Computed values

Compound; Symmetry; System; Theory; Remark; Result
IrO2; P42/mnm; dissolved Sb, rich limits set by the pure elements or spontaneous vacancies, ignoring other compounds; optB86b-vdW on r2SCAN geometries; "the same calculation in r2SCAN missed its lab check; this route is in doubt"; "equilibrium activation energy for diffusion by the Ir vacancy mechanism, relative to its most stable site (Ir-rich limit) 7.47 eV; equilibrium activation energy Q for diffusion via Ir vacancies in the O-rich limit, measured from its lowest-energy site 4.64 eV"
orthorhombic IrSi; Pnma; dissolved Pt, element-rich limits at μ_i = μ_i(pure element) or where a vacancy formation energy reaches zero, other compounds neglected; DFT (r2SCAN); "this method missed its lab check; this route is in doubt"; "equilibrium activation energy for diffusion by the Ir vacancy mechanism, relative to its most stable site (Ir-rich limit) 4.88 eV; equilibrium activation energy Q for diffusion via Si vacancies in the Ir-rich limit, measured from its lowest-energy site 4.14 eV; equilibrium activation energy Q for diffusion via Ir vacancies in the Si-rich limit, measured from its lowest-energy site 3.42 eV; equilibrium activation energy for diffusion by the Si vacancy mechanism, relative to its most stable site (Si-rich limit) 8.53 eV"